DFT results

- wurtzite GaN (space group P63mc), Ba on Ga's site, charge -1, no free-carrier scattering, averaged over directions: PBEsol (partly with r²SCAN force constants) + T-matrix and Boltzmann transport (remark: the same calculation in r2SCAN missed its lab check on dopants that give free carriers; the defect's scattering is probably a little low; rough, as it's largely extrapolated to long waves; from a small supercell, whose images affect the defect strongly) lattice thermal conductivity at 300 K (1e21 defects/cm³) 23.5 W/(m K)
- clean Cu(100) surface, removal of one surface atom as Cu(g), 1.01 nm² cell: RPBE//r²SCAN+rVV10 (remark: not checked against measurements; an upper bound) removal energy (at the easiest site found, with any ligands taken from the surface) 3.50 eV
- the aqueous oxidation of the Si-Si bond of Si(SiH3)3-SiH3 (a cluster model of silicon) by HO2⁻, 3 further explicit waters, etchant at 1 mol/L, an alternative to the lowest path found, multistep oxidation: ωB97M-V/SMD//B3LYP-D4 (remark: this method missed its lab check; a structure keeps a stray imaginary mode) Gibbs energy barrier at 25 °C (largest rise from the reactants or any minimum reached first) 45.7 kJ/mol
- intermediate of the aqueous Si(OH)3-N(CH3)2 + HF2⁻ reaction (Si–N cleavage, SiCN cluster model), 3 further explicit waters, etchant at 1 mol/L, associative path; at this point: adduct: ωB97M-V/SMD//B3LYP-D4 Si-N Wiberg bond order (bond to the leaving group) 0.42, intrinsic atomic orbital charge on the central Si 1.89 e, intrinsic atomic orbital charge on the leaving N -0.48 e, Si-F Wiberg bond order (new bond) 0.51
- SiO adsorbed on Si-terminated Mo3Si(110): optB88-vdW//rev-vdW-DF2 (remark: the same calculation in rev-vdW-DF2 missed its lab check on binding energies) harmonic free energy of adsorption at 10 Pa (200 °C) -1.31 eV, harmonic free energy of adsorption at 10 Pa (300 °C) -1.06 eV, harmonic free energy of adsorption at 10 Pa (400 °C) -0.82 eV
- H2O2 (solvent: water), singlet, protonated at O ×2; ligand, in any protonation state: peroxide: B3LYP-D4/C-PCM with no outer waters O-H bond length of the most positive H 0.975 Å, zero-point energy 68.7 kJ/mol
- the reaction Rh(acac)(CO)2(g) + AlI3(g) + 1/2 H2(g) → RhAl(s) + CH3CCC(CH3)O(g) + 2 CO(g) + 3/2 I2(g) + H2O(g), acac: acetylacetonate: ωB97M(2) with measured sublimation enthalpies and rev-vdW-DF2's formation energy of the solid (remark: the same calculation in ωB97M-V missed its lab check) reaction enthalpy at 298 K 3.48 eV
- the gas-phase abstraction In(CH3)3 + Cl → In(CH2)(CH3)2 + HCl: transition-state theory with Eckart tunneling on CCSD(T)//ωB97X-D3(BJ) (remark: this method's rates of abstraction were about tenfold off measurements; overstated, as the saddle lies below the reactants; the pair may be trapped as a complex; its basis overbinds saddles with such heavy atoms, so the barrier is probably too low) log10 of the rate constant in cm³ molecule⁻¹ s⁻¹ (100 °C, high-pressure limit) -9.4, log10 of the rate constant in cm³ molecule⁻¹ s⁻¹ (200 °C, high-pressure limit) -9.6, log10 of the rate constant in cm³ molecule⁻¹ s⁻¹ (300 °C, high-pressure limit) -9.9, log10 of the rate constant in cm³ molecule⁻¹ s⁻¹ (400 °C, high-pressure limit) -10.1